Simulation summary

formula; system; theory; remark; energy relative to the same capacitor with a film that started polar [meV per formula unit]
shorted capacitor of tetragonal (P42/nmc) ZrO2 (100) between O-ended IrO2(100) electrodes; 8 cation planes thick, clamped to the polar phase's lattice, pseudocubic indices, fourfold axis in the plane along the polar phase's long axis, rutile IrO2 strained to fit the film, single domain; spin-polarized r²SCAN+rVV10 on geometries relaxed without spin; "not checked against measurements; an electrode reconstructed in the reference capacitor; an interface reacted in the reference capacitor; the film didn't stay polar in the reference capacitor"; -1